First-principles data

DFT-HSE06 run on iron interstitial embedded in the layer of an unsupported 1T-SnS2 monolayer (remark: the same atoms are lower as another defect; such sites, shapes and spins missed their lab check) finished: total spin magnetization for charge state +1 = 3 Bohr magnetons, distance from Fe to the nearest S atom, charge state q = +1 = 2.19 angstrom, q_Bader(Fe), charge state +1 = 0.77 e, distance from Fe to the nearest S atom, charge state q = 0 = 2.21 angstrom, q_Bader(Fe), charge state 0 = 0.70 e
DFT-HSE06 run on a Ge dangling bond (backed by three Ge) near the interface of nitrided GeO2 on Ge(001), 0.9 Å into the Ge from interface 2 (remark: one site in one model) finished: total spin magnetization in charge state +1 = 0.00 Bohr magnetons, nearest-neighbor distance of the Ge atom, to Ge, charge state +1 = 2.439 angstrom, IAO charge on the germanium atom (q = +1) = 0.23 e
DFT-HSE06 run on an O vacancy near the interface of amorphous Al2O3 on amorphous SiO2, 5.9 Å into the amorphous SiO2 from interface 1, at a site bonded to 2 Si (remark: one site in one model) finished: total spin magnetization in charge state -2 = 0.00 Bohr magnetons, shortest Si-Si distance across the vacancy in charge state -2 = 6.46 angstrom
DFT-HSE06 run on an O vacancy near the interface of amorphous HfO2 on amorphous InGa3Zn2O8, 1.7 Å into the amorphous InGa3Zn2O8 from interface 2, at a site bonded to 2 Ga + 1 In + 1 Zn (remark: one site in one model) finished: total spin magnetization in charge state +2 = 0.00 Bohr magnetons, smallest Ga-In spacing across the vacancy for defect charge +2 = 3.23 angstrom